MoIrCo₂ (P4/mmm, #123) by DFT-r2SCAN -> a-axis length 3.707 Å, c 3.645 Å
HgZn₂SSe₂ (Pm, #6), Al dopant on a Zn site (site 2 of 4), substituted fraction x = 1/8 by DFT-r2SCAN -> a-axis length 7.013 Å, b 4.056 Å, c 10.16 Å, average distance from the dopant site to its 4 nearest neighbors 2.375 Å, relative change in volume per atom 1.512 %
Fr₂AgF₆ (Fm3̄m, #225) by DFT-r2SCAN -> a-axis length 9.238 Å
CsBi₂F₇ (Cmmm, #65) by DFT-HSE06 -> a-axis length 7.308 Å, b 11.97 Å, c 4.554 Å, ρ 5.703 g cm⁻³, nearest-neighbor distance averaged over all atoms 2.399 Å, minimum distance between any two atoms 2.283 Å
MnPd₆Al (P4/mmm, #123) by DFT-r2SCAN -> a-axis length 3.897 Å, c 7.722 Å
MoRu₄Al₃ (I4/mmm, #139), Ag dopant on a Ru site, substituted fraction x = 1/16 by DFT-r2SCAN -> a-axis length 4.275 Å, c 12.06 Å, average distance from the dopant site to its 8 nearest neighbors 2.695 Å, relative change in volume per atom 0.955 %
Ag₂O₃ (silver sesquioxide) (Fdd2, #43), Al dopant on an Ag site, substituted fraction x = 1/12 by DFT-r2SCAN -> a-axis length 10.45 Å, b 12.89 Å, c 3.628 Å, average distance from the dopant site to its 4 nearest neighbors 1.877 Å, relative change in volume per atom -2.348 %
RhPtNiAl₃ (P4mm, #99), Zn dopant on an Al site (next to 5 Al, 4 Ni and 4 Pt), substituted fraction x = 1/12 by DFT-PBEsol -> a-axis length 2.914 Å, c 9.223 Å, average distance from the dopant site to its 13 nearest neighbors 2.711 Å, relative change in volume per atom -0.182 %
Mg₄La₂RhAg (Amm2, #38), K dopant on a La site (13-fold site), substituted fraction x = 1/8 by DFT-r2SCAN -> a-axis length 8.263 Å, b 4.506 Å, c 10.52 Å, average distance from the dopant site to its 13 nearest neighbors 3.488 Å, relative change in volume per atom 0.827 %
Hg₅ZnTe₆ (P3m1, #156) by DFT-r2SCAN -> a-axis length 4.591 Å, c 22.58 Å
Ag₂Te₂Se (P1̄, #2) by DFT-PBEsol -> a-axis length 4.308 Å, b 7.665 Å, c 7.670 Å
MgYSc4Se8 (R3m) by DFT-r2SCAN -> a-axis length 7.960 Å, c 19.79 Å
Ga6AlP3As4 (Cm), Ti substituting for Ga (site 3 of 6), 1 in 18 by DFT-r2SCAN -> a-axis length 6.833 Å, b 3.946 Å, c 22.75 Å, average distance from the dopant site to its 4 nearest neighbors 2.481 Å, relative change in volume per atom 0.589 %
NaH₂S₂O₄ (C2, #5), Se dopant on a S site (2-fold site), substituted fraction x = 1/8 by DFT-HSE06 -> a-axis length 15.34 Å, b 6.427 Å, c 5.395 Å, average distance from the dopant site to its 2 nearest neighbors 2.211 Å, relative change in volume per atom 1.040 %
Ru₅Sn₇ (I4mm, #107) by DFT-r2SCAN -> a-axis length 8.597 Å, c 6.356 Å
In4GaP5 (I-4) by DFT-HSE06 -> a-axis length 9.185 Å, c 5.815 Å, ρ 4.629 g cm⁻³, nearest-neighbor distance averaged over all atoms 2.464 Å, minimum distance between any two atoms 2.385 Å